Calculations on O3 adsorbed on Ru(0001) precovered with 2.5 acac per nm² (1.59 nm² cell, acac: acetylacetonate) with optB88-vdW//rev-vdW-DF2 (remark: the same calculation in rev-vdW-DF2 missed its lab check on clean surfaces; includes a transfer of charge that depends on the cell, and is probably overstated; an adsorbed state may be short-lived; only a state on top of the layer, and a chemisorbed one may have been missed; it may split as it lands) yield an adsorption energy (negative values indicate binding) of -1.28 eV.